Computed values

Sc3MgRu2 [P4/mmm]; r2SCAN; unscreened Drude plasma energy: 4.69 eV; smallest principal Drude plasma energy ħω_p: 4.47 eV; lowest plasmon energy: 11.75 eV; absorptance averaged over the solar spectrum in the opaque limit: 44 %; daylight transmittance of a 10 nm film: 29 %; spectral width of the hyperbolic regime: 0.00 eV
KLiNpCl6 [P-31c]; r2SCAN+rVV10; calculated smallest direct band-gap energy Eg,dir: 1.89 eV; calculated electronic band gap Eg with SOC included: 1.61 eV